crystal  symmetry  functional  result
AuNi3  Pm-3m  PBEsol  density of states within about 0.2 eV of the Fermi level 1.678 states/eV per atom; mean Fermi velocity 2.211 10⁵ m/s; spin polarisation near the Fermi level -77.38 %; largest spin moment on one atom 0.542 μB
BiHfZr  No. 139  TM  density of states within about 0.2 eV of the Fermi level 0.747 states/eV per atom